r²SCAN run on Mg3Pd4Sn2 (P-3m1) finished: ε_1 at 633 nm = -3.1, imaginary part of the dielectric function at 633 nm = 3.9